Simulation summary

Crystal; Space group; Case; Method; μ(Os) at the transition state [μ_B]; Defect relaxation volume in the saddle-point configuration [Å^3]; Shortest Os-Si interatomic distance at the saddle point [Å]; Shortest Os-Mo interatomic distance at the saddle point [Å]
MoSi2; I4/mmm; Os migration by the interstitial mechanism; r2SCAN meta-GGA; 0; 27.1; 2.19; 2.45